First-principles data

- SiHBr3 (P63): vdW-DF-cx (remark: doubtful: it relaxed to a cell whose proportions differ from the given one's by over 8%) lowest zone-center optical phonon frequency (negative if imaginary) 34.79 cm⁻¹
- La6Co2Pt (P-31m): SevenNet-0 (machine-learned potential) (remark: doubtful: it relaxed to a cell whose proportions differ from the given one's by over 8%) lowest zone-center optical phonon frequency (negative if imaginary) 17.82 cm⁻¹
- CdCoO2 (P4/mmm): DFT (PBEsol) lowest zone-center optical phonon frequency (negative if imaginary) -164.9 cm⁻¹
- Eu2CuAu3Pb4 (C222): PET-OMat-S (machine-learned potential) (remark: doubtful: it relaxed to a cell whose proportions differ from the given one's by over 8%) lowest zone-center optical phonon frequency (negative if imaginary) -46.01 cm⁻¹
- Hf2Fe7 (C2/m): PET-OMat-S (machine-learned potential) lowest zone-center optical phonon frequency (negative if imaginary) 90.56 cm⁻¹
- Cu3PSe4 (I-42m): DFT (PBEsol) lowest zone-center optical phonon frequency (negative if imaginary) 52.07 cm⁻¹
- CoPt2Pd (P4/mmm): DFT (PBEsol) lowest zone-center optical phonon frequency (negative if imaginary) 86.09 cm⁻¹
- Y2RuZnC (P4/mmm): DFT (PBEsol) lowest zone-center optical phonon frequency (negative if imaginary) 46.54 cm⁻¹
- AgMg5 (I4/mcm): PET-MAD-S 1.6 (machine-learned potential) lowest zone-center optical phonon frequency (negative if imaginary) 75.12 cm⁻¹
- BaCdSbF (P4/nmm): DFT (PBEsol) lowest zone-center optical phonon frequency (negative if imaginary) 38.60 cm⁻¹
- NbRuIr2 (P4/mmm): optB88-vdW lowest zone-center optical phonon frequency (negative if imaginary) 119.6 cm⁻¹
- Ti2Co3Al2 (R3m): EAM (force field) (remark: doubtful: it relaxed to a cell whose proportions differ from the given one's by over 8%) lowest zone-center optical phonon frequency (negative if imaginary) 54.47 cm⁻¹
- Ba2AuP (R3m): N12 lowest zone-center optical phonon frequency (negative if imaginary) 48.04 cm⁻¹
- Nb2ZrTaW4Si4 (Amm2): DFT (PBEsol) lowest zone-center optical phonon frequency (negative if imaginary) 83.54 cm⁻¹
- Hg6S4SeTe (P3m1): Stillinger-Weber (force field) lowest zone-center optical phonon frequency (negative if imaginary) 22.94 cm⁻¹
- TiTaCu5Pt (Pmm2): DFT (PBEsol) lowest zone-center optical phonon frequency (negative if imaginary) 46.96 cm⁻¹